DFT results

amorphous HfO2 with 6.7 OH per nm², carrying the product of O-H* + RuO4 → O-RuO3(OH)*, reaction RuO3(OH)* + H2 → (RuO3(OH)·H2)* (with its H-H bond parted), 1.19 nm² cell, gas at 10 Pa | transition-state theory on r2SCAN+rVV10 (remark: not checked against measurements; one patch of a glass that a learned potential made) | log10 of the net rate per site in s⁻¹, ignoring competing reactions (150 °C): 1.0 | log10 of the net rate per site in s⁻¹, ignoring competing reactions (250 °C): 1.4 | log10 of the net rate per site in s⁻¹, ignoring competing reactions (350 °C): 1.7 | log10 of the net rate per site in s⁻¹, ignoring competing reactions (450 °C): 1.9